Computed values

VInZn<sub>2</sub>O<sub>6</sub> (space group C2/c) / r²SCAN / E<sub>hull</sub>: 80 meV/atom / cohesive energy per atom: 4.65 eV per atom / density ρ: 5.29 g/cc
Ti5Ta2Pd (space group Fmm2) / r²SCAN / 3d orbital population per Ti atom (occupied states): 2.9 / occupied Ti 3d band center relative to the Fermi level: -1.35 eV / 5d orbital population per Ta atom (occupied states): 4.3 / occupied Ta 5d band center relative to the Fermi level: -1.53 eV / 4d orbital population per Pd atom (occupied states): 9.1 / occupied Pd 4d band center relative to the Fermi level: -3.88 eV